Calculated properties

At the vdW-DF-C09 level, the (110) face of Cs2PtF6 in Fm-3m, #225 (film 12.7 angstroms in thickness) shows an IP of 6.46 eV.
At the HSE12s level, MnGe2 in Fmmm, #69 shows a calculated band-gap energy of 0.00 eV.
According to HSE06, a thin film exposing the (110) face of EuIn4 (slab thickness of about 9 Å) has a DOS within ~0.2 eV of EF of 0.378 states/eV per atom, a spin polarisation near the Fermi level of -2.75 % and a maximum site-projected spin moment of 7.033 μB.
According to HSE06, a neutral Co monovacancy in CaCo3B2 in P6/mmm, #191 (36-atom simulation cell) has a DOS within ~0.4 eV of EF of 0.182 states/eV per atom.
According to PET-OMAD-S+D3(BJ) (machine-learned potential), an isolated sheet of ZnPSeS2 in C2/m, #12 (2 layers thick) has a cleavage energy Ecl of 0.50 J/m².
According to r2SCAN+D4+SOC, the (110) face of Rb2LiAlH6 in Fm-3m, #225 (film 8.4 angstroms in thickness) has a CBM depth below vacuum of 1.90 eV.
At the PBEsol level, a neutral Ni-on-Co antisite in NiCo2Te4 in I41/amd (28-atom cell, from the pure elements) shows an E_form of 0.01 eV.
At the r2SCAN+rVV10 level, the (11-20) surface of SrPdF6 in R-3m (3.6 Å film) shows an IP of 8.60 eV.